Hg2SO4 (space group P2/c), electrons | HSE06 with spin–orbit coupling | absolute Seebeck coefficient S(T = 600 K) at doping level N = 1e+18 cm⁻³ -479 μV/K | absolute Seebeck coefficient S(T = 600 K) at doping level N = 1e+19 cm⁻³ -284 μV/K | absolute Seebeck coefficient S(T = 600 K) at doping level N = 1e+20 cm⁻³ -114 μV/K
orthorhombic potassium yttrium borohydride (space group Cmcm), mobile holes (h⁺) | r²SCAN with spin–orbit coupling | absolute Seebeck coefficient S(T = 600 K) at doping level N = 1e+18 cm⁻³ 788 μV/K | absolute Seebeck coefficient S(T = 600 K) at doping level N = 1e+19 cm⁻³ 590 μV/K | absolute Seebeck coefficient S(T = 600 K) at doping level N = 1e+20 cm⁻³ 392 μV/K | absolute Seebeck coefficient S(T = 600 K) at doping level N = 1e+21 cm⁻³ 200 μV/K
orthorhombic Ag4Bi2O5 (space group Pnna), mobile holes (h⁺) | r²SCAN with spin–orbit coupling | absolute Seebeck coefficient S(T = 600 K) at doping level N = 1e+18 cm⁻³ 766 μV/K | absolute Seebeck coefficient S(T = 600 K) at doping level N = 1e+19 cm⁻³ 568 μV/K | absolute Seebeck coefficient S(T = 600 K) at doping level N = 1e+20 cm⁻³ 370 μV/K | absolute Seebeck coefficient S(T = 600 K) at doping level N = 1e+21 cm⁻³ 175 μV/K
triclinic Nb2Se9 (space group P-1), CB electrons | HSE06 with spin–orbit coupling | absolute Seebeck coefficient S(T = 600 K) at doping level N = 1e+18 cm⁻³ -695 μV/K | absolute Seebeck coefficient S(T = 600 K) at doping level N = 1e+19 cm⁻³ -496 μV/K | absolute Seebeck coefficient S(T = 600 K) at doping level N = 1e+20 cm⁻³ -300 μV/K | absolute Seebeck coefficient S(T = 600 K) at doping level N = 1e+21 cm⁻³ -114 μV/K
tetragonal ZnHfN2 (space group I41/amd), mobile holes (h⁺) | HSE06 with spin–orbit coupling | absolute Seebeck coefficient S(T = 600 K) at doping level N = 1e+18 cm⁻³ 649 μV/K | absolute Seebeck coefficient S(T = 600 K) at doping level N = 1e+19 cm⁻³ 451 μV/K | absolute Seebeck coefficient S(T = 600 K) at doping level N = 1e+20 cm⁻³ 257 μV/K | absolute Seebeck coefficient S(T = 600 K) at doping level N = 1e+21 cm⁻³ 89 μV/K
alpha-PbO2 (space group Pbcn), holes | r²SCAN with spin–orbit coupling (remark: The undoped crystal's own electrons and holes change the coefficient by 10 μV/K or more up to 10²¹ per cm³ at 300 K, up to 10²¹ at 600 K and up to 10²¹ at 900 K, and the second set's often at heavier doping and lower temperature too. Those values, of which some even have their sign reversed, hang on the overlap, and on giving electrons and holes the same relaxation time. r2SCAN can close a real gap) | absolute Seebeck coefficient S(T = 600 K) at doping level N = 1e+18 cm⁻³ -59 μV/K | absolute Seebeck coefficient S(T = 600 K) at doping level N = 1e+19 cm⁻³ -58 μV/K | absolute Seebeck coefficient S(T = 600 K) at doping level N = 1e+20 cm⁻³ -44 μV/K | absolute Seebeck coefficient S(T = 600 K) at doping level N = 1e+21 cm⁻³ 112 μV/K
tetragonal MgInGaTe4 (space group I-4), CB electrons | r²SCAN with spin–orbit coupling | absolute Seebeck coefficient S(T = 600 K) at doping level N = 1e+18 cm⁻³ -602 μV/K | absolute Seebeck coefficient S(T = 600 K) at doping level N = 1e+19 cm⁻³ -406 μV/K | absolute Seebeck coefficient S(T = 600 K) at doping level N = 1e+20 cm⁻³ -229 μV/K | absolute Seebeck coefficient S(T = 600 K) at doping level N = 1e+21 cm⁻³ -100 μV/K
Ba2SeO5 (space group I4mm), holes | HSE06 with spin–orbit coupling (remark: The holes are so heavy that they may hop rather than move in bands, which the calculation assumes) | absolute Seebeck coefficient S(T = 600 K) at doping level N = 1e+18 cm⁻³ 806 μV/K | absolute Seebeck coefficient S(T = 600 K) at doping level N = 1e+19 cm⁻³ 607 μV/K | absolute Seebeck coefficient S(T = 600 K) at doping level N = 1e+20 cm⁻³ 409 μV/K | absolute Seebeck coefficient S(T = 600 K) at doping level N = 1e+21 cm⁻³ 213 μV/K
AgB4O6F (space group C2), electrons | HSE06 with spin–orbit coupling | absolute Seebeck coefficient S(T = 600 K) at doping level N = 1e+18 cm⁻³ -535 μV/K | absolute Seebeck coefficient S(T = 600 K) at doping level N = 1e+19 cm⁻³ -338 μV/K | absolute Seebeck coefficient S(T = 600 K) at doping level N = 1e+20 cm⁻³ -156 μV/K | absolute Seebeck coefficient S(T = 600 K) at doping level N = 1e+21 cm⁻³ -41 μV/K
orthorhombic AgAlSeS (space group I212121), CB electrons | r²SCAN with spin–orbit coupling | absolute Seebeck coefficient S(T = 600 K) at doping level N = 1e+18 cm⁻³ -386 μV/K | absolute Seebeck coefficient S(T = 600 K) at doping level N = 1e+19 cm⁻³ -198 μV/K | absolute Seebeck coefficient S(T = 600 K) at doping level N = 1e+20 cm⁻³ -64 μV/K
monoclinic BaZr2O5 (space group C2/m), CB electrons | HSE06 with spin–orbit coupling | absolute Seebeck coefficient S(T = 600 K) at doping level N = 1e+18 cm⁻³ -604 μV/K | absolute Seebeck coefficient S(T = 600 K) at doping level N = 1e+19 cm⁻³ -406 μV/K | absolute Seebeck coefficient S(T = 600 K) at doping level N = 1e+20 cm⁻³ -215 μV/K | absolute Seebeck coefficient S(T = 600 K) at doping level N = 1e+21 cm⁻³ -61 μV/K
NASICON-type calcium zirconium phosphate, CB electrons | r²SCAN with spin–orbit coupling (remark: The electrons are so heavy that they may hop rather than move in bands, which the calculation assumes) | absolute Seebeck coefficient S(T = 600 K) at doping level N = 1e+18 cm⁻³ -761 μV/K | absolute Seebeck coefficient S(T = 600 K) at doping level N = 1e+19 cm⁻³ -562 μV/K | absolute Seebeck coefficient S(T = 600 K) at doping level N = 1e+20 cm⁻³ -363 μV/K | absolute Seebeck coefficient S(T = 600 K) at doping level N = 1e+21 cm⁻³ -157 μV/K
tetragonal Ga2SiTe (space group I-42d), mobile holes (h⁺) | r²SCAN with spin–orbit coupling (remark: The undoped crystal's own electrons and holes change the coefficient by 10 μV/K or more up to 10¹⁸ per cm³ at 900 K, and the second set's often at heavier doping and lower temperature too. Those values hang on the gap, and on giving electrons and holes the same relaxation time. r2SCAN usually makes a gap too narrow. HSE06 gives these bands a gap of 1.28 eV) | absolute Seebeck coefficient S(T = 600 K) at doping level N = 1e+18 cm⁻³ 528 μV/K | absolute Seebeck coefficient S(T = 600 K) at doping level N = 1e+19 cm⁻³ 335 μV/K | absolute Seebeck coefficient S(T = 600 K) at doping level N = 1e+20 cm⁻³ 169 μV/K | absolute Seebeck coefficient S(T = 600 K) at doping level N = 1e+21 cm⁻³ 70 μV/K
rhombohedral Ba3In(BO3)3 (space group R-3), mobile holes (h⁺) | HSE06 with spin–orbit coupling (remark: The holes are so heavy that they may hop rather than move in bands, which the calculation assumes) | absolute Seebeck coefficient S(T = 600 K) at doping level N = 1e+18 cm⁻³ 828 μV/K | absolute Seebeck coefficient S(T = 600 K) at doping level N = 1e+19 cm⁻³ 629 μV/K | absolute Seebeck coefficient S(T = 600 K) at doping level N = 1e+20 cm⁻³ 431 μV/K | absolute Seebeck coefficient S(T = 600 K) at doping level N = 1e+21 cm⁻³ 230 μV/K
orthorhombic CuGeIrS4 (space group Imma), mobile holes (h⁺) | r²SCAN with spin–orbit coupling (remark: The undoped crystal's own electrons and holes change the coefficient by 10 μV/K or more up to 10¹⁹ per cm³ at 900 K, and the second set's often at heavier doping and lower temperature too. Those values, of which some even have their sign reversed, hang on the gap, and on giving electrons and holes the same relaxation time. r2SCAN usually makes a gap too narrow. HSE06 gives these bands a gap of 1.37 eV) | absolute Seebeck coefficient S(T = 600 K) at doping level N = 1e+18 cm⁻³ 679 μV/K | absolute Seebeck coefficient S(T = 600 K) at doping level N = 1e+19 cm⁻³ 489 μV/K | absolute Seebeck coefficient S(T = 600 K) at doping level N = 1e+20 cm⁻³ 297 μV/K | absolute Seebeck coefficient S(T = 600 K) at doping level N = 1e+21 cm⁻³ 138 μV/K
RbLi2(BH4)3 (space group P6222), holes | HSE06 with spin–orbit coupling | absolute Seebeck coefficient S(T = 600 K) at doping level N = 1e+18 cm⁻³ 699 μV/K | absolute Seebeck coefficient S(T = 600 K) at doping level N = 1e+19 cm⁻³ 501 μV/K | absolute Seebeck coefficient S(T = 600 K) at doping level N = 1e+20 cm⁻³ 307 μV/K | absolute Seebeck coefficient S(T = 600 K) at doping level N = 1e+21 cm⁻³ 146 μV/K
monoclinic calcium amide (space group P21/c), mobile holes (h⁺) | r²SCAN with spin–orbit coupling | absolute Seebeck coefficient S(T = 600 K) at doping level N = 1e+18 cm⁻³ 786 μV/K | absolute Seebeck coefficient S(T = 600 K) at doping level N = 1e+19 cm⁻³ 588 μV/K | absolute Seebeck coefficient S(T = 600 K) at doping level N = 1e+20 cm⁻³ 391 μV/K | absolute Seebeck coefficient S(T = 600 K) at doping level N = 1e+21 cm⁻³ 200 μV/K
trigonal BaAgGaF6 (space group P312), CB electrons | r²SCAN with spin–orbit coupling | absolute Seebeck coefficient S(T = 600 K) at doping level N = 1e+18 cm⁻³ -514 μV/K | absolute Seebeck coefficient S(T = 600 K) at doping level N = 1e+19 cm⁻³ -318 μV/K | absolute Seebeck coefficient S(T = 600 K) at doping level N = 1e+20 cm⁻³ -139 μV/K
triclinic Cu2InAlSe2S2 (space group P1), mobile holes (h⁺) | HSE06 with spin–orbit coupling | absolute Seebeck coefficient S(T = 600 K) at doping level N = 1e+18 cm⁻³ 674 μV/K | absolute Seebeck coefficient S(T = 600 K) at doping level N = 1e+19 cm⁻³ 477 μV/K | absolute Seebeck coefficient S(T = 600 K) at doping level N = 1e+20 cm⁻³ 289 μV/K | absolute Seebeck coefficient S(T = 600 K) at doping level N = 1e+21 cm⁻³ 135 μV/K
triclinic C12H12CdN12 (space group P-1), mobile holes (h⁺) | r²SCAN with spin–orbit coupling (remark: The holes are so heavy that they may hop rather than move in bands, which the calculation assumes) | absolute Seebeck coefficient S(T = 600 K) at doping level N = 1e+18 cm⁻³ 807 μV/K | absolute Seebeck coefficient S(T = 600 K) at doping level N = 1e+19 cm⁻³ 609 μV/K | absolute Seebeck coefficient S(T = 600 K) at doping level N = 1e+20 cm⁻³ 411 μV/K | absolute Seebeck coefficient S(T = 600 K) at doping level N = 1e+21 cm⁻³ 219 μV/K
triclinic SrSb2F12 (space group P-1), mobile holes (h⁺) | r²SCAN with spin–orbit coupling (remark: The holes are so heavy that they may hop rather than move in bands, which the calculation assumes) | absolute Seebeck coefficient S(T = 600 K) at doping level N = 1e+18 cm⁻³ 885 μV/K | absolute Seebeck coefficient S(T = 600 K) at doping level N = 1e+19 cm⁻³ 686 μV/K | absolute Seebeck coefficient S(T = 600 K) at doping level N = 1e+20 cm⁻³ 488 μV/K | absolute Seebeck coefficient S(T = 600 K) at doping level N = 1e+21 cm⁻³ 291 μV/K
cubic ZrOSe (space group P213), mobile holes (h⁺) | HSE06 with spin–orbit coupling | absolute Seebeck coefficient S(T = 600 K) at doping level N = 1e+18 cm⁻³ 609 μV/K | absolute Seebeck coefficient S(T = 600 K) at doping level N = 1e+19 cm⁻³ 412 μV/K | absolute Seebeck coefficient S(T = 600 K) at doping level N = 1e+20 cm⁻³ 221 μV/K | absolute Seebeck coefficient S(T = 600 K) at doping level N = 1e+21 cm⁻³ 80 μV/K
monoclinic VSbO5 (space group C2/c), mobile holes (h⁺) | HSE06 with spin–orbit coupling | absolute Seebeck coefficient S(T = 600 K) at doping level N = 1e+18 cm⁻³ 786 μV/K | absolute Seebeck coefficient S(T = 600 K) at doping level N = 1e+19 cm⁻³ 588 μV/K | absolute Seebeck coefficient S(T = 600 K) at doping level N = 1e+20 cm⁻³ 390 μV/K | absolute Seebeck coefficient S(T = 600 K) at doping level N = 1e+21 cm⁻³ 189 μV/K
triclinic KLi3PbO4 (space group P-1), CB electrons | r²SCAN with spin–orbit coupling | absolute Seebeck coefficient S(T = 600 K) at doping level N = 1e+18 cm⁻³ -504 μV/K | absolute Seebeck coefficient S(T = 600 K) at doping level N = 1e+19 cm⁻³ -308 μV/K | absolute Seebeck coefficient S(T = 600 K) at doping level N = 1e+20 cm⁻³ -134 μV/K | absolute Seebeck coefficient S(T = 600 K) at doping level N = 1e+21 cm⁻³ -37 μV/K
monoclinic Bi2Sn4Se7 (space group C2/m), mobile holes (h⁺) | r²SCAN with spin–orbit coupling (remark: The undoped crystal's own electrons and holes change the coefficient by 10 μV/K or more up to 10²⁰ per cm³ at 300 K, up to 10²⁰ at 600 K and up to 10²¹ at 900 K, and the second set's often at heavier doping and lower temperature too. Those values, of which some even have their sign reversed, hang on the overlap, and on giving electrons and holes the same relaxation time. r2SCAN can close a real gap. HSE06 gives these bands no gap) | absolute Seebeck coefficient S(T = 600 K) at doping level N = 1e+18 cm⁻³ -48 μV/K | absolute Seebeck coefficient S(T = 600 K) at doping level N = 1e+19 cm⁻³ -45 μV/K | absolute Seebeck coefficient S(T = 600 K) at doping level N = 1e+20 cm⁻³ -12 μV/K | absolute Seebeck coefficient S(T = 600 K) at doping level N = 1e+21 cm⁻³ 50 μV/K
rhombohedral Zn3BeS4 (space group R3m), CB electrons | r²SCAN with spin–orbit coupling | absolute Seebeck coefficient S(T = 600 K) at doping level N = 1e+18 cm⁻³ -410 μV/K | absolute Seebeck coefficient S(T = 600 K) at doping level N = 1e+19 cm⁻³ -224 μV/K | absolute Seebeck coefficient S(T = 600 K) at doping level N = 1e+20 cm⁻³ -123 μV/K
orthorhombic RbNa2BO3 (space group Pmmn), mobile holes (h⁺) | r²SCAN with spin–orbit coupling | absolute Seebeck coefficient S(T = 600 K) at doping level N = 1e+18 cm⁻³ 752 μV/K | absolute Seebeck coefficient S(T = 600 K) at doping level N = 1e+19 cm⁻³ 554 μV/K | absolute Seebeck coefficient S(T = 600 K) at doping level N = 1e+20 cm⁻³ 357 μV/K | absolute Seebeck coefficient S(T = 600 K) at doping level N = 1e+21 cm⁻³ 172 μV/K
monoclinic AgSeF5 (space group Cc), CB electrons | r²SCAN with spin–orbit coupling | absolute Seebeck coefficient S(T = 600 K) at doping level N = 1e+18 cm⁻³ -691 μV/K | absolute Seebeck coefficient S(T = 600 K) at doping level N = 1e+19 cm⁻³ -493 μV/K | absolute Seebeck coefficient S(T = 600 K) at doping level N = 1e+20 cm⁻³ -297 μV/K | absolute Seebeck coefficient S(T = 600 K) at doping level N = 1e+21 cm⁻³ -120 μV/K
trigonal bismuth telluroiodide (space group P3m1), CB electrons | r²SCAN with spin–orbit coupling (remark: The undoped crystal's own electrons and holes change the coefficient by 10 μV/K or more up to 10¹⁸ per cm³ at 600 K and up to 10¹⁹ at 900 K, and the second set's often at heavier doping and lower temperature too. Those values hang on the gap, and on giving electrons and holes the same relaxation time. r2SCAN usually makes a gap too narrow. HSE06 gives these bands a gap of 0.44 eV) | absolute Seebeck coefficient S(T = 600 K) at doping level N = 1e+18 cm⁻³ -233 μV/K | absolute Seebeck coefficient S(T = 600 K) at doping level N = 1e+19 cm⁻³ -243 μV/K | absolute Seebeck coefficient S(T = 600 K) at doping level N = 1e+20 cm⁻³ -105 μV/K
LaYO2 (space group R-3m), electrons | r²SCAN with spin–orbit coupling (remark: The undoped crystal's own electrons and holes change the coefficient by 10 μV/K or more up to 10²⁰ per cm³ at 300 K, up to 10²¹ at 600 K and up to 10²¹ at 900 K, and the second set's often at heavier doping and lower temperature too. Those values hang on the overlap, and on giving electrons and holes the same relaxation time. r2SCAN can close a real gap. HSE06 gives these bands no gap) | absolute Seebeck coefficient S(T = 600 K) at doping level N = 1e+18 cm⁻³ -18 μV/K | absolute Seebeck coefficient S(T = 600 K) at doping level N = 1e+19 cm⁻³ -19 μV/K | absolute Seebeck coefficient S(T = 600 K) at doping level N = 1e+20 cm⁻³ -28 μV/K | absolute Seebeck coefficient S(T = 600 K) at doping level N = 1e+21 cm⁻³ -66 μV/K
kermesite (Sb2OS2) (space group P-1), holes | r²SCAN with spin–orbit coupling | absolute Seebeck coefficient S(T = 600 K) at doping level N = 1e+18 cm⁻³ 636 μV/K | absolute Seebeck coefficient S(T = 600 K) at doping level N = 1e+19 cm⁻³ 437 μV/K | absolute Seebeck coefficient S(T = 600 K) at doping level N = 1e+20 cm⁻³ 241 μV/K | absolute Seebeck coefficient S(T = 600 K) at doping level N = 1e+21 cm⁻³ 68 μV/K
orthorhombic strontium stannate (space group Imma), CB electrons | r²SCAN with spin–orbit coupling | absolute Seebeck coefficient S(T = 600 K) at doping level N = 1e+18 cm⁻³ -443 μV/K | absolute Seebeck coefficient S(T = 600 K) at doping level N = 1e+19 cm⁻³ -250 μV/K | absolute Seebeck coefficient S(T = 600 K) at doping level N = 1e+20 cm⁻³ -91 μV/K